crystal	space group	case	method	mean relative spectral width of the phonon modes at 200 K from Boltzmann transport theory at the r²SCAN level [%]	coherence fraction κ_C/(κ_P + κ_C) at 200 K from r2SCAN BTE calculations [%]
rhombohedral BiNiO₂₁Pb₆Si₆Tl	R3c, rhombohedral	temperature: 200	Boltzmann equation in r²SCAN	3.74	42.53